TaNiAl2 (space group P4/mmm), (110) surface, 6.0 Å film
functional: TASK
D(E) averaged from about 0.2 eV below to about 0.2 eV above E_F: 0.585 states/eV per atom